First-principles data

We ran r²SCAN, for the best-conducting or the mean polarisation on MgPtSn [P63mc] and found that its lowest plasmon energy for the electric field along the most conductive direction or averaged over directions is 14.54 eV. When BaAg$_2$As$_2$ [I4/mmm] is calculated with r²SCAN, for the best-conducting or the mean polarisation (remark: above a zero of ε1 at 0.42 eV that is too damped to count), the lowest plasmon energy for the electric field along the most conductive direction or averaged over directions is 11.85 eV. We ran PBE, for the best-conducting or the mean polarisation on PtAlSi [F-43m] (wavelength: 633, thickness: 10) and found that its lowest plasmon energy for the electric field along the most conductive direction or averaged over directions is 18.43 eV. We ran PBEsol, for the best-conducting or the mean polarisation on SrCaHg2 [Fm-3m] (wavelength: 633, thickness: 10) and found that its lowest plasmon energy for the electric field along the most conductive direction or averaged over directions is 3.79 eV. When CaAuCd [Pnma] is calculated with r²SCAN, for the best-conducting or the mean polarisation, the lowest plasmon energy for the electric field along the most conductive direction or averaged over directions is 8.10 eV. We ran r²SCAN+rVV10, for the best-conducting or the mean polarisation on KCu$_2$S$_2$ [I4/mmm] and found that its lowest plasmon energy for the electric field along the most conductive direction or averaged over directions is 1.44 eV. We ran r²SCAN+rVV10, for the best-conducting or the mean polarisation on NbSeS [P6$_3$mc] and found that its lowest plasmon energy for the electric field along the most conductive direction or averaged over directions is 0.50 eV. We ran r²SCAN, for the best-conducting or the mean polarisation on SrHg2Sn2 [C2/m] and found that its lowest plasmon energy for the electric field along the most conductive direction or averaged over directions is 10.85 eV. When ordered MgPd$_2$Ge$_{0.5}$Si$_{0.5}$ [P4/mmm] is calculated with r²SCAN, for the best-conducting or the mean polarisation, the lowest plasmon energy for the electric field along the most conductive direction or averaged over directions is 17.11 eV. When InSn$_4$ [Cmmm] is calculated with r²SCAN, for the best-conducting or the mean polarisation, the lowest plasmon energy for the electric field along the most conductive direction or averaged over directions is 13.27 eV. When Hg$_4$BClF$_3$ [Pm] is calculated with r²SCAN+rVV10, for the best-conducting or the mean polarisation, the lowest plasmon energy for the electric field along the most conductive direction or averaged over directions is 4.95 eV. We ran r²SCAN, for the best-conducting or the mean polarisation on Li2ZnIn2 [I41/amd] and found that its lowest plasmon energy for the electric field along the most conductive direction or averaged over directions is 2.33 eV. When RhIrO$_4$ [P2$_1$/c] is calculated with r²SCAN, for the best-conducting or the mean polarisation (remark: above a zero of ε1 at 1.44 eV that is too damped to count), the lowest plasmon energy for the electric field along the most conductive direction or averaged over directions is 9.96 eV. We ran r²SCAN+rVV10, for the best-conducting or the mean polarisation on BaCuGa3 [I4mm] and found that its lowest plasmon energy for the electric field along the most conductive direction or averaged over directions is 11.96 eV. When YSc$_2$SbTe$_2$ [P6$_3$/mmc] is calculated with r²SCAN, for the best-conducting or the mean polarisation, the lowest plasmon energy for the electric field along the most conductive direction or averaged over directions is 16.15 eV. When SrCa$_2$Pt [Cmcm] is calculated with r²SCAN, for the best-conducting or the mean polarisation (remark: above a zero of ε1 at 3.01 eV that is too damped to count), the lowest plasmon energy for the electric field along the most conductive direction or averaged over directions is 9.16 eV. We ran r²SCAN, for the best-conducting or the mean polarisation on Li$_5$Pt$_3$Sb$_4$ [P-43m] and found that its lowest plasmon energy for the electric field along the most conductive direction or averaged over directions is 15.37 eV. We ran r²SCAN+rVV10, for the best-conducting or the mean polarisation on K$_2$SnBi [P4/mmm] and found that its lowest plasmon energy for the electric field along the most conductive direction or averaged over directions is 3.84 eV. When BaCdSbP [P4/nmm] is calculated with r²SCAN+rVV10, for the best-conducting or the mean polarisation, the lowest plasmon energy for the electric field along the most conductive direction or averaged over directions is 12.34 eV. When Ta$_2$SiCS$_4$ [P-3m1] is calculated with r²SCAN+rVV10, for the best-conducting or the mean polarisation, the lowest plasmon energy for the electric field along the most conductive direction or averaged over directions is 1.59 eV. When MoSi2-type Zr$_2$Cu is calculated with r²SCAN+rVV10, for the best-conducting or the mean polarisation (remark: above a zero of ε1 at 0.90 eV that is too damped to count), the lowest plasmon energy for the electric field along the most conductive direction or averaged over directions is 15.69 eV. We ran r²SCAN+rVV10, for the best-conducting or the mean polarisation on LiSc4Se5 [I4/m] and found that its lowest plasmon energy for the electric field along the most conductive direction or averaged over directions is 1.96 eV. We ran r²SCAN, for the best-conducting or the mean polarisation on Mg$_6$Ir$_7$Al$_{16}$ [Fm-3m] (remark: above a zero of ε1 at 2.72 eV that is too damped to count) and found that its lowest plasmon energy for the electric field along the most conductive direction or averaged over directions is 18.83 eV. When CsCl-type SrCd is calculated with r²SCAN, for the best-conducting or the mean polarisation, the lowest plasmon energy for the electric field along the most conductive direction or averaged over directions is 8.45 eV.